DFT results

formula  symmetry  theory  formation energy [eV per atom]
Ta$_2$Ni$_2$BP  Pmc2$_1$, #26  GGA-PBE  -0.68